Simulation summary

HSE06 with spin–orbit coupling gives conduction electrons in trigonal PdCaSeO6 in P312 a thermopower at room temperature for a doping level of 1e+18 cm⁻³ of -703 μV/K, a thermopower at room temperature for a doping level of 1e+19 cm⁻³ of -505 μV/K, a thermopower at room temperature for a doping level of 1e+20 cm⁻³ of -310 μV/K and a thermopower at room temperature for a doping level of 1e+21 cm⁻³ of -139 μV/K.
r2SCAN+rVV10 predicts that orthorhombic Ta2Sb2S7 in Imm2 (at 300 K) has a median speed of the phonons responsible for heat conduction along the hardest heat-flow direction of 1.4 km/s and a median phonon scattering time for heat-carrying modes in the direction of poorest heat conduction of 65 ps.
r2SCAN+U predicts that Sr3Mn2O6 in R-3c (at 300 K) has a lattice thermal conductivity κL of 5.8 W m-1 K-1, a lattice contribution to thermal conductivity in the isotopically pure limit of 5.8 W m-1 K-1, a phonon thermal conductivity for a grain size of 100 nm of 4.1 W m-1 K-1, a lattice contribution to the thermal diffusivity of 2.3 mm²/s, an isochoric heat capacity per unit volume of 2.57 MJ/(m³ K) and a heat-capacity-weighted anharmonic phonon linewidth as a percentage of frequency of 1.8.
DFT (r2SCAN) predicts that Co3NiSi8 in Pm-3m has a phonon cutoff energy of 52 meV.